Computed values

[r²SCAN] Er7Si2Po2 in Imm2, element: F: size of the change of volume for each F atom added = 3.7 Å³
[r²SCAN+rVV10] CaBaSb in I4/mmm, No. 139, element: F: size of the change of volume for each F atom added = 9.0 Å³